Computed values

trigonal Ga2Mn2S5 (P-3m1) by r²SCAN+rVV10 → average QTAIM charge of Mn 1.29 e, average QTAIM charge of Ga 1.30 e, average QTAIM charge of S -1.04 e
monoclinic CuY5Se4 (C2/m) by r2SCAN meta-GGA → average QTAIM charge of Y 1.70 e, average QTAIM charge of Cu -2.21 e, average QTAIM charge of Se -1.57 e
Zr2Ni3Ga (P63/mmc) by r2SCAN meta-GGA → average QTAIM charge of Zr 1.40 e, average QTAIM charge of Ni -0.79 e, average QTAIM charge of Ga -0.44 e
hexagonal Nb4SiC2As (P-6m2) by r2SCAN meta-GGA → average QTAIM charge of Nb 1.43 e, average QTAIM charge of Si -0.93 e, average QTAIM charge of C -1.85 e, average QTAIM charge of As -1.11 e
rhombohedral Fe6ScGe4 (R-3m) by r2SCAN meta-GGA → average QTAIM charge of Sc 1.51 e, average QTAIM charge of Fe 0.21 e, average QTAIM charge of Ge -0.69 e
tetragonal CuAgBa2S2F2 (P-4m2) by r2SCAN meta-GGA → average QTAIM charge of Ag 0.28 e, average QTAIM charge of Ba 1.59 e, average QTAIM charge of Cu 0.43 e, average QTAIM charge of S -1.10 e, average QTAIM charge of F -0.85 e
monoclinic Pt4TaZr (C2/m) by r2SCAN meta-GGA → average QTAIM charge of Zr 1.91 e, average QTAIM charge of Ta 1.81 e, average QTAIM charge of Pt -0.93 e
ZrIr5Al4 (P4/mmm) by r2SCAN meta-GGA → average QTAIM charge of Zr 1.66 e, average QTAIM charge of Ir -2.15 e, average QTAIM charge of Al 2.27 e
cubic PdZnCs2F6 (Fm-3m) by r2SCAN meta-GGA → average QTAIM charge of Cs 0.92 e, average QTAIM charge of Zn 1.52 e, average QTAIM charge of Pd 1.29 e, average QTAIM charge of F -0.78 e
orthorhombic PtPd2Ti (Amm2) by r2SCAN meta-GGA → average QTAIM charge of Ti 1.63 e, average QTAIM charge of Pd -0.42 e, average QTAIM charge of Pt -0.78 e
NiRhO4 (Cmmm) by r²SCAN+U → average QTAIM charge of Ni 1.51 e, average QTAIM charge of Rh 1.86 e, average QTAIM charge of O -0.84 e
monoclinic ordered Sc3As0.5P1.5 (P2_1/m) by r2SCAN meta-GGA → average QTAIM charge of Sc 1.44 e, average QTAIM charge of As -2.04 e, average QTAIM charge of P -2.19 e
CoCu3Ga6 (P3m1) by r2SCAN meta-GGA → average QTAIM charge of Co -0.50 e, average QTAIM charge of Cu -0.27 e, average QTAIM charge of Ga 0.22 e
orthorhombic Zn2Ni (Pnma) by r2SCAN meta-GGA → average QTAIM charge of Ni -0.31 e, average QTAIM charge of Zn 0.15 e
YFeBN (P4/nmm) by r2SCAN meta-GGA → average QTAIM charge of Y 1.93 e, average QTAIM charge of Fe 0.07 e, average QTAIM charge of B 0.14 e, average QTAIM charge of N -2.14 e
CuAlGeTe4 (I-4) by r²SCAN+rVV10 → average QTAIM charge of Cu 0.21 e, average QTAIM charge of Al 1.96 e, average QTAIM charge of Ge 0.42 e, average QTAIM charge of Te -0.65 e
tetragonal Al2Cu2Sr (I4/mmm) by r2SCAN meta-GGA → average QTAIM charge of Sr 1.35 e, average QTAIM charge of Cu -1.66 e, average QTAIM charge of Al 0.98 e
C6H18FeHgN4Sb2Se5 (P-1) by r²SCAN+rVV10 → average QTAIM charge of Se -0.72 e
rhombohedral OsAg6F12 (R-3) by r2SCAN meta-GGA → average QTAIM charge of Ag 0.90 e, average QTAIM charge of Os 2.66 e, average QTAIM charge of F -0.67 e
monoclinic VNiRbS3 (P2_1/m) by r2SCAN meta-GGA → average QTAIM charge of Rb 0.82 e, average QTAIM charge of Ni 0.50 e, average QTAIM charge of V 1.57 e, average QTAIM charge of S -0.96 e
orthorhombic Sn2NiAc (Cmcm) by r2SCAN meta-GGA → average QTAIM charge of Ac 1.63 e, average QTAIM charge of Ni -0.62 e, average QTAIM charge of Sn -0.51 e
Ca7V3N9 (P21/m) by r2SCAN meta-GGA → average QTAIM charge of Ca 1.46 e, average QTAIM charge of V 1.71 e, average QTAIM charge of N -1.71 e
tetragonal AuNi9Fe2 (P4/mmm) by r2SCAN meta-GGA → average QTAIM charge of Fe 0.52 e, average QTAIM charge of Ni -0.05 e, average QTAIM charge of Au -0.58 e
hexagonal Al2Pd3Y3 (P6_3/mcm) by r2SCAN meta-GGA → average QTAIM charge of Y 1.43 e, average QTAIM charge of Pd -1.88 e, average QTAIM charge of Al 0.67 e
monoclinic Cu5Te2Se2 (C2/m) by r2SCAN meta-GGA → average QTAIM charge of Cu 0.34 e, average QTAIM charge of Te -0.25 e, average QTAIM charge of Se -0.61 e
hexagonal Ta4C2PS (P-6m2) by r2SCAN meta-GGA → average QTAIM charge of Ta 1.68 e, average QTAIM charge of C -2.01 e, average QTAIM charge of P -1.38 e, average QTAIM charge of S -1.32 e
BaRh4Ge6 (I-42m) by r2SCAN meta-GGA → average QTAIM charge of Ba 1.21 e, average QTAIM charge of Rh -0.58 e, average QTAIM charge of Ge 0.19 e
Ba2CeThS6 (P21/c) by r²SCAN+rVV10 → average QTAIM charge of Ba 1.53 e, average QTAIM charge of Ce 1.98 e, average QTAIM charge of Th 2.36 e, average QTAIM charge of S -1.23 e
monoclinic OsMnRaO6 (C2) by r²SCAN+U → average QTAIM charge of Ra 1.75 e, average QTAIM charge of Mn 2.00 e, average QTAIM charge of Os 2.54 e, average QTAIM charge of O -1.05 e
tetragonal Ga3Co4Ti (I4/mmm) by r2SCAN meta-GGA → average QTAIM charge of Ti 1.37 e, average QTAIM charge of Co -0.48 e, average QTAIM charge of Ga 0.19 e
cubic RhMoZr2 (Fm-3m) by r2SCAN meta-GGA → average QTAIM charge of Zr 1.35 e, average QTAIM charge of Mo -0.98 e, average QTAIM charge of Rh -1.71 e
tetragonal Ga2PtNiLa (P4/nmm) by r2SCAN meta-GGA → average QTAIM charge of La 1.55 e, average QTAIM charge of Ni -0.76 e, average QTAIM charge of Pt -0.92 e, average QTAIM charge of Ga 0.06 e